Calculated properties

compound	space group	case	theory	remark	result
FePt2Zn	P4/mmm	Cr at the Fe position, 1 of 8 replaced	GGA-PBEsol	doubtful	N(E) within ~0.4 eV of EF 0.534 states/eV per atom; spin polarization ratio near the Fermi energy -41.96 %; cell spin magnetic moment 20.95 μ_B; largest atomic spin magnetic moment 3.024 μ_B
AlIn3Ga6P10	P1	-	HSE	-	formation energy per atom -0.47 eV/atom
InAl2P2Sb	I-4m2	-	LAK	-	me* 0.40 m0
In2Ga3P3S3	Pm	neutral S interstitial, 33-atom cell	r2SCAN+D4	-	computed largest energy gap near the Fermi level 1.754 eV; computed ε(lowest unoccupied) − ε(highest occupied) 1.754 eV
MgFe4Sn6(001)	I-42m	thickness t = 9.5 Å	optB88-vdW	doubtful	spin polarization ratio near the Fermi energy -38.63 %
Co4Pd3Ni3	Cm	Fe at the Ni position (next to 5 Co, 4 Ni and 3 Pd), 1 of 9 replaced	r2SCAN+rVV10	-	N(E) within ~0.4 eV of EF 0.925 states/eV per atom; spin polarization ratio near the Fermi energy -71.30 %; cell spin magnetic moment 35.21 μ_B; largest atomic spin magnetic moment 3.218 μ_B
Ta8Pt(001)	Fmmm	thickness t = 6.8 Å	HSE	-	workfunction 4.83 eV
AuCuSnBi(11-20)	P3m1	thickness t = 6.5 Å	LDA	doubtful: it includes the strain energy of another functional's geometry	surface energy σ 0.83 J/m²
RbAg3Te2	P-3m1	neutral interstitial H, supercell size: 36 atoms, reference: pure elements	r2SCAN+rVV10	doubtful: it includes the strain energy of another functional's geometry	defect formation energy 1.25 eV
Ti2Fe	I4/mmm	(001) surface, 9.4 Å film	GGA-PBEsol	-	N(E) within ~0.2 eV of EF 1.163 states/eV per atom; spin polarization ratio near the Fermi energy -11.94 %; largest atomic spin magnetic moment 0.414 μ_B
orthorhombic YFeO3(100)	-	thickness t = 11.1 Å	MACE-MPA-0 (machine-learned potential)	-	surface energy σ 1.12 J/m²
Sc2Rh4Pt2B	I4/mmm	(101) surface, 18.4 Å film	GGA-PBEsol	-	surface energy σ 2.33 J/m²